First-principles data

InGa2AlO6 (R3), biaxially strained by -0.5% in the (0001) plane by PW91 => CBM effective mass 0.23 m_e
TiBrCl (P4/nmm) by LDA => hole eff. mass (directional harmonic avg.) 1.725 m_e, maximum local spin moment 2.124 μB
BAlNSb (Pmm2) by PBEsol => mass density 4.973 g/cc, ⟨d_NN⟩ 1.886 angstrom, lattice parameter a 2.762 angstrom, b 3.754 angstrom, lattice constant c 5.590 angstrom, average distance from the B site to its 2 nearest neighbors 1.565 angstrom
SrBiS2F (P4/nmm) by r2SCAN (remark: doubtful: it includes the strain energy of another functional's geometry) => formation energy per atom -2.0 eV/atom
In2NSb (P3m1) by optB88-vdW => computed bandgap 0.0 eV
SnPtS4 (C2/m), -1.5% [001] uniaxial strain by PET-OMat-S+D3(BJ) (machine-learned potential) => average volume per atom 21 Å3/atom
LiCo3O6 (C2/m), biaxially strained by +2% in the (001) plane by PBE => magnetic moment 0.2 μB per atom
titanium dioxide (anatase), biaxially strained by +1.2% in the (001) plane by PET-OMAD-S (machine-learned potential) => E(ε) − E(0) 2.805 meV atom⁻¹, mean in-plane stress (negative in compression) 3.366 GPa
Hf4Zr3C3N4 (I4mm), -2% [100] uniaxial strain by PBE => lattice constant c 32.41 angstrom, mass density 10.55 g/cc, ⟨d_NN⟩ 2.283 angstrom, d_min(C–first shell) 2.267 angstrom, largest C–ligand distance in the first coordination shell 2.327 angstrom, avg. transverse strain ε_T 0.455 %
Ga7Te10 (R32), +2% biaxial strain in the (0001) plane, other dimensions held by PBE => ⟨d_NN⟩ 2.641 angstrom, d_min(Te–first shell) 2.586 angstrom, largest Te–ligand distance in the first coordination shell 2.736 angstrom
ordered Zn0.5Cd0.5Te (R3m), biaxially strained by +1.5% in the (0001) plane by PBE => E(ε) − E(0) 2.955 meV atom⁻¹, mean in-plane stress (negative in compression) 1.044 GPa
ordered Mg0.5Zn0.5O (P-3m1), -2.4% [11-20] uniaxial strain by HSE06@PBE => computed bandgap 3.8 eV [experimental value: Mg0.5Zn0.5O (alloy): band gap = 4.5 eV (film)]
wurtzite-derived zinc silicon nitride by PBE => hole eff. mass (directional harmonic avg.) 1.183 m_e
ordered AlAs0.5Sb0.5 (P3m1), biaxially strained by -1% in the (0001) plane by r2SCAN => softest optical mode frequency at q = 0 (negative if unstable) 36.85 cm⁻¹
ordered Hf0.75Zr0.25N (Imm2), uniaxially strained by +2% along [010], zero transverse strain by r2SCAN => near-Fermi-level density of states (DOS, window half-width ≈ 0.2 eV) 0.254 states/eV per atom, E(ε) − E(0) 7.927 meV atom⁻¹, axial stress under uniaxial loading (tensile positive) 11.00 GPa
YSc4In3N8 (Pm), -1% biaxial strain in the (001) plane by revPBE => CBM effective mass 0.42 m_e